According to r2SCAN meta-GGA, CaGa2Sn (space group No. 123) has a volume of 22 Å³/atom. At the r2SCAN+rVV10 level, antimony-121 Mössbauer spectra of Ag2InSbS4 (space group No. 31) shows an isomer shift against InSb (Sb) of -5.29 mm/s, a quadrupole coupling (Sb) of 7.50 mm/s, a field gradient Vzz (Sb) of -17.1 ×10²¹ V/m² and a field gradient's asymmetry (Sb) of 0.23. At the r2SCAN+rVV10 shifted to the HSE06 gap level, LaPtI (space group No. 164) shows a refractive index at 589 nm (across c) of 2.43 and a refractive index at 589 nm (along c) of 2.81. According to r2SCAN meta-GGA, YbCo5P3 (space group No. 62) has a mean Bader basin volume (Yb) of 12.9 Å³, a mean Bader basin volume (Co) of 10.4 Å³ and a mean Bader basin volume (P) of 14.0 Å³. According to r2SCAN meta-GGA, Y4ZrAs5 (space group No. 87) has a states at the Fermi level of 0.21 per eV per atom. According to r2SCAN meta-GGA, NH4GdP4O12 (space group No. 15) has an electron density of states mass of 50 m_e, an effective density of conduction states at 300 K of 8.8e+21 per cm³, a distance to the next conduction band of its spin of 0.00 eV, a distance to the conduction bottom of the other spin of 1.18 eV, a hole mass of 11 m_e and a hole density of states mass of 13 m_e. According to r2SCAN meta-GGA, Hf6CrRu5 (space group No. 71) has an electrons per atom (filled shells, Hf 5d) of 2.9, a band centre from the Fermi level (filled shells, Hf 5d) of -2.90 eV, an electrons per atom (filled shells, Cr 3d) of 5.1, a band centre from the Fermi level (filled shells, Cr 3d) of -2.04 eV, an electrons per atom (filled shells, Ru 4d) of 7.4 and a band centre from the Fermi level (filled shells, Ru 4d) of -2.86 eV. According to r2SCAN+rVV10, UTa2OS6Cl6 (space group No. 2) has a volume of 25 Å³/atom. At the HSE06 hybrid DFT level, Ba2GdNpO6 (space group No. 225) shows a calculated least direct gap of 3.05 eV. According to r2SCAN meta-GGA, La3Ni2Rh2Si4 (space group Immm) has a colour CIELAB (L*) of 73, a colour CIELAB (a*) of 4, a colour CIELAB (b*) of -2 and a colour CIELAB (C*) of 5. According to r2SCAN+rVV10, Nb2PdSe4S2 (space group No. 12) has a plasma frequency of 2.07 eV, a rms Fermi velocity of 4.66 ×10⁵ m/s, a resistivity times mean free path of 56.5 ×10⁻¹⁶ Ω m², a lowest plasma frequency of 0.46 eV, a highest plasma frequency of 3.35 eV and a resistivity times mean free path along best axis of 23.1 ×10⁻¹⁶ Ω m². At the HSE06 hybrid DFT level, CsF·2H2O (space group No. 26) shows a calculated least direct gap of 7.22 eV and a calculated band gap with spin-orbit coupling of 7.13 eV. At the r2SCAN+U level, Li4Fe3Sb(PO4)4 (space group P1) shows a mean Bader basin volume (Li) of 3.1 Å³, a mean Bader basin volume (Fe) of 10.9 Å³, a mean Bader basin volume (Sb) of 22.3 Å³, a mean Bader basin volume (P) of 2.8 Å³ and a mean Bader basin volume (O) of 14.6 Å³. According to r2SCAN meta-GGA, Sr2CaPd4Zn3 (space group No. 115) has a field gradient Vzz (Sr) of 1.26 ×10²¹ V/m², a field gradient's asymmetry (Sr) of 0.90, a quadrupole coupling size (Sr) of 9.32 MHz, a highest NQR line (Sr) of 1.45 MHz, a field gradient Vzz (Ca) of 2.27 ×10²¹ V/m² and a field gradient's asymmetry (Ca) of 0.00. At the r2SCAN meta-GGA level, IrIn6 (space group P4/mmm) shows an interband ε2 (3 eV) of 12 and an interband ε2 (5 eV) of 3.6. According to r2SCAN meta-GGA, NiInCr4S8 (space group No. 216) has a shear modulus of 41.2 GPa, a Young's modulus of 107 GPa, a Poisson ratio of 0.30, a density of 4.19 g/cm³, a hydrostatic bulk modulus of 88.8 GPa and a universal anisotropy index of 0.04. At the r2SCAN meta-GGA level, Y5Mg4Pd (space group No. 123) shows a nearest neighbours (Y–Pd) of 3.08 Å and a nearest neighbours (Y–Mg) of 3.26 Å. At the r2SCAN meta-GGA level, Ca3Rh2(SeO3)6 (space group R-3c) shows an electron density of states mass of 6.9 m_e, an effective density of conduction states at 300 K of 4.6e+20 per cm³, a distance to the next conduction band of 0.00 eV, a hole mass of 6.2 m_e, a hole density of states mass of 8.3 m_e and an effective density of valence states at 300 K of 6e+20 per cm³. At the r2SCAN meta-GGA level, TlYbS2 (space group R-3m) shows a field gradient Vzz (Tl) of -7.36 ×10²¹ V/m², a field gradient's asymmetry (Tl) of 0.08, a field gradient Vzz (S) of 4.31 ×10²¹ V/m², a field gradient's asymmetry (S) of 0.05, a quadrupole coupling size (S) of 7.23 MHz and a highest NQR line (S) of 3.62 MHz. At the r2SCAN meta-GGA level, GaAl11 (space group No. 191) shows a reflectance (450 nm) of 94 %, a reflectance (550 nm) of 94 %, a reflectance (633 nm) of 94 % and a reflectance (650 nm) of 94 %. According to r2SCAN meta-GGA, samarium barium copper oxide (Ba2SmCu3O7) (space group No. 47) has a plasma frequency of 2.17 eV, a rms Fermi velocity of 3.49 ×10⁵ m/s, a resistivity times mean free path of 38.5 ×10⁻¹⁶ Ω m², a lowest plasma frequency of 0.52 eV, a highest plasma frequency of 3.27 eV and a resistivity times mean free path along best axis of 18.1 ×10⁻¹⁶ Ω m². At the r2SCAN meta-GGA level, Ba2(O2)F6 (space group P-1) shows a mean electron mass of 18.00 m_e. At the r2SCAN meta-GGA level, Au2Ga (space group No. 11) shows a permittivity at 633 nm (ε1) of -10 and a permittivity at 633 nm (ε2) of 20. According to r2SCAN meta-GGA, Ca2Cu3Zn4 (space group No. 69) has a quadrupole coupling size (Zn) of 8.23 MHz and a highest NQR line (Zn) of 2.21 MHz.